Computed values

With r²SCAN, we obtain for Gd₂O₃ (space group Ia-3) a number of electrons in occupied 5d states per Gd atom of 1.2, an occupied Gd 5d band centre relative to the VBM of -2.10 eV, a number of electrons in occupied 4f states per Gd atom of 7.1, an occupied Gd 4f band centre relative to the VBM of -1.98 eV, a number of electrons in occupied 2p states per O atom of 4.9 and an occupied O 2p band centre relative to the VBM of -1.59 eV.
Calculations on RbPuIrO₆ (space group C2/m) with r2SCAN+U yield a number of electrons in occupied 5d states per Ir atom of 6.1, a centre of gravity of the occupied Ir 5d states with respect to the Fermi energy of -4.90 eV, a number of electrons in occupied 2p states per O atom of 4.7 and a centre of gravity of the occupied O 2p states with respect to the Fermi energy of -3.43 eV.
With r2SCAN+rVV10, we obtain for C₄H₆O₄ (space group P2₁/c) a number of electrons in occupied 2p states per C atom of 2.5, an occupied C 2p band centre relative to the VBM of -4.46 eV, a number of electrons in occupied 1s states per H atom of 0.6, an occupied H 1s band centre relative to the VBM of -4.92 eV, a number of electrons in occupied 2p states per O atom of 4.7 and an occupied O 2p band centre relative to the VBM of -3.21 eV.
Calculations on Mn(NH3)2Br2 (space group C2/m) with r2SCAN+U+rVV10 yield a number of electrons in occupied 4p states per Br atom of 5.7 and an occupied Br 4p band centre relative to the VBM of -2.09 eV.